Computed values

- MgVO$_3$ (Cmcm), Sb-for-Mg substitution (Sb$_{Mg}$), substitution level 1/6: r²SCAN+rVV10 total magnetic moment per cell 7 Bohr magnetons, maximum site-projected spin moment 1.500 Bohr magnetons
- In7NP6 (Imm2), neutral P-on-In antisite (site 4 of 4), 28-atom cell, from the pure elements: MACE-MPA-0+D3(BJ) (machine-learned potential) formation energy 1.29 eV
- CeSiO$_4$ (I4$_1$/amd): HSE calculated lowest direct band-gap energy E$_{dir}$ 3.378 eV
- Mn3CoSi4 (R3), Ni substituting for Co, 1 in 4: GGA-PBEsol substitution energy E$_{sub}$ 0.19 eV
- Ti$_2$AgAl$_3$ (R-3m), neutral Ag vacancy defect (Vac$_{Ag}$), pure-element reservoirs, 24-atom supercell: MS-PBEl (remark: doubtful: it includes the strain energy of another functional's geometry) formation energy 0.94 eV
- orthorhombic AgInSe$_2$, (100) face, slab thickness = 3.7 Å: HISS ionisation energy 6.64 eV
- ZrTa$_3$C$_4$ (I4/mmm), neutral C vacancy defect (Vac$_{C}$) (next to 5 Ta and 1 Zr), pure-element reservoirs, 40-atom supercell: GGA-PBEsol formation energy 0.50 eV
- AuAg$_5$ (P-62m), (10-10) face, slab thickness = 4.3 Å: GAM (remark: doubtful) E$_{vac}$ − E$_F$ 4.22 eV
- ordered AgZn$_2$Al$_{0.5}$Ga$_{0.5}$O$_4$ (Amm2): MACE-MPA-0 (machine-learned potential) arithmetic mean of the Voigt and Reuss shear moduli 30.99 GPa, aggregate Young's modulus Y (VRH) 85.29 GPa, ω$_{max}$(Γ) of the simulation cell 680.1 cm-1, ΔE$_{mix}$ vs. I-42m AgZn$_2$AlO$_4$ and I-42m AgZn$_2$GaO$_4$ 0.895 meV per atom, ν$_H$ 0.376, longitudinal sound velocity v$_l$ (polycrystalline) 5.261 km s⁻¹
- sanmartinite (ZnWO$_4$), Bi-for-W substitution (Bi$_{W}$), substitution level 1/8: r²SCAN total magnetic moment per cell 1 Bohr magnetons, maximum site-projected spin moment 0.128 Bohr magnetons
- Hf$_2$Ni$_3$CuAl$_2$ (P3m1), neutral Ni self-interstitial (Ni$_{i}$), simulation box of 32 atoms: r²SCAN electronic density of states near the Fermi level (within about 0.4 eV) 0.505 states/eV per atom
- Pd$_4$Au$_2$Cu$_5$ (C2/m), (001) face, slab thickness = 11.6 Å: GGA-PBEsol E$_{vac}$ − E$_F$ 4.80 eV